Simulation summary

1. Ru(0001) (clean) vs. a-SiO2 (4.1 OH nm⁻²), initial uptake of tricarbonyl(trimethylenemethane)ruthenium after the inhibitor 1,2,4-triazole (100 Pa; a layer with a one-molecule gap in each cell wherever it stays), at 10 Pa precursor: transition-state theory on rev-vdW-DF2//r2SCAN+rVV10 (no better than guessing on published processes) (remark: this method missed its lab check on sticking probabilities; first steps on ideal surfaces, not a film's selectivity; one patch of a glass that a learned potential made; the reference surface relaxed to a lower form; the slab has a lower form; this approach missed its lab check on selectivity; uptake on Ru(0001) is rough) log10[uptake rate on Ru(0001) / uptake rate on SiO2] at 150 °C 8.7